| crystal | system | functional | remark | result |
|---|---|---|---|---|
| amorphous HfO2 with 6.7 OH/nm² | reaction [C6H5N]H* + ZnEt2 → [C6H5N]ZnEt* + C2H6 (ZnEt2 = diethylzinc) at a full inhibitor layer of aniline (bound by aniline + OH* → C6H6N* + H2O; 4.2 per nm²), A = 1.19 nm², P = 10 Pa | transition-state theory on HSE06-D3(BJ)//r²SCAN+rVV10 | not checked against measurements; one patch of a glass that a learned potential made; with estimated vibrations | log10(net TOF / s⁻¹) at 150 °C, without competing reactions -16.3; log10(net TOF / s⁻¹) at 250 °C, without competing reactions -13.6; log10(net TOF / s⁻¹) at 350 °C, without competing reactions -11.7 |
| bare W(110) | reaction MoF6 → MoF5* + F* at a full inhibitor layer of aniline (bound by aniline → C6H6N* + ½ H2; 2.7 per nm²), 1.48 nm² cell, gas at 10 Pa | transition-state theory on rev-vdW-DF2//r²SCAN+rVV10 | not checked against measurements; from a constrained structure, not a true saddle; the product can fall back, so it assumes a further step that takes 1 s; with estimated vibrations | log10(net TOF / s⁻¹) at 250 °C, without competing reactions 1.3; log10(net TOF / s⁻¹) at 400 °C, without competing reactions 0.9; log10(net TOF / s⁻¹) at 550 °C, without competing reactions -1.1 |
| clean TiN(100) | reaction MoCl5 → MoCl4* + Cl* at a full inhibitor layer of 1,2-ethanedithiol (bound by ethanedithiol → C2H5S2* + ½ H2; 3.4 per nm²), A = 1.78 nm², P = 10 Pa | transition-state theory on rev-vdW-DF2//r²SCAN+rVV10 | not checked against measurements; from a constrained structure, not a true saddle; its electronic state is in doubt; other bonds change too; the adsorbed precursor is ionized, so this holds only at about one per cell; the inhibitors move aside, over an unknown barrier; the rate leaves out the wait in a deeper state, so may be far too fast; the reference layer relaxed to a lower form; the top may be a constrained point on the way into the layer; with estimated vibrations | log10(net TOF / s⁻¹) at 250 °C, without competing reactions 4.1; log10(net TOF / s⁻¹) at 400 °C, without competing reactions 1.5; log10(net TOF / s⁻¹) at 550 °C, without competing reactions -1.5 |
| bare Ru(10-10) surface | reaction Ru(EtCp)2 → C14H17Ru* + H* (by C-H scission; Ru(EtCp)2 = bis(ethylcyclopentadienyl)ruthenium) at a full inhibitor layer of aniline (bound by aniline → C6H6N* + ½ H2; 3.3 per nm²), less one molecule per cell,, A = 0.92 nm², P = 10 Pa | transition-state theory on rev-vdW-DF2//r²SCAN+rVV10 | not checked against measurements; assumes that the H is carried off; crowded by its periodic images; its electronic state is in doubt; r2SCAN+rVV10's magnetism here may be an artefact; with estimated vibrations | log10(net TOF / s⁻¹) at 150 °C, without competing reactions 4.2; log10(net TOF / s⁻¹) at 250 °C, without competing reactions 4.1; log10(net TOF / s⁻¹) at 350 °C, without competing reactions 4.1 |
| amorphous SiO2 with 4.1 OH/nm² | reaction [C4H10O3P]* + Mo(PhEt)2 → [C4H10O3P]Mo(PhEt)* + PhEt (Mo(PhEt)2 = bis(ethylbenzene)molybdenum) at a full inhibitor layer of butylphosphonic acid (bound by BuPO3H2 + OH* → PC4H10O3* + H2O; 3.4 per nm²), less one molecule per cell,, A = 1.45 nm², P = 10 Pa | transition-state theory on HSE06-D3(BJ)//r²SCAN+rVV10 | not checked against measurements; no saddle was found; one patch of a glass that a learned potential made; the products lie above the transition state; the slab has a lower form; with estimated vibrations | log10(net TOF / s⁻¹) at 150 °C, without competing reactions -25.7; log10(net TOF / s⁻¹) at 350 °C, without competing reactions -16.1 |
| bare Cu(111) surface | reaction [C6H6N]* + Ir(MeCp)(chd) → MeCp* + [C6H6N]Ir(chd) (Ir(MeCp)(chd) = (1,3-cyclohexadiene)(methylcyclopentadienyl)iridium) at a full inhibitor layer of aniline (bound by aniline → C6H6N* + ½ H2; 5.4 per nm²), less one molecule per cell,, A = 1.48 nm², P = 10 Pa | transition-state theory on rev-vdW-DF2//r²SCAN+rVV10 | not checked against measurements; an inhibitor lifts off the surface, over an unknown barrier; from a constrained structure, not a true saddle; includes a rearrangement of the surface; the products lie above the transition state; the top may be a constrained point on the way into the layer; with estimated vibrations | log10(net TOF / s⁻¹) at 150 °C, without competing reactions -24.1; log10(net TOF / s⁻¹) at 250 °C, without competing reactions -19.1; log10(net TOF / s⁻¹) at 350 °C, without competing reactions -15.9 |
| bare Mo(110) surface | reaction Mo(CO)6 → Mo(CO)6* (between the inhibitors) at a full inhibitor layer of C6H6 (bound by C6H6 → C6H5* + ½ H2; 2.6 per nm²), A = 1.54 nm², P = 10 Pa | transition-state theory on r²SCAN+rVV10 | not checked against measurements; from a constrained structure, not a true saddle; the inhibitors move aside, over an unknown barrier; the top is only an upper limit; the top may be a constrained point on the way into the layer; with estimated vibrations | log10(net TOF / s⁻¹) at 150 °C, without competing reactions -5.5; log10(net TOF / s⁻¹) at 250 °C, without competing reactions -5.0; log10(net TOF / s⁻¹) at 350 °C, without competing reactions -4.7 |